Q: What does LDA give for tetragonal TiRh₂Al (I4/mmm, tetragonal)?
A: The DOS near EF (about ±0.2 eV) is 0.384 states/eV per atom and the mean Fermi velocity ⟨vF⟩ is 4.817 10⁵ m/s.

Task: estimate the r²SCAN+SOC result for monoclinic Zr₂VN₂ (C2/m, monoclinic).
Answer: DOS near EF (about ±0.2 eV) 0.392 states/eV per atom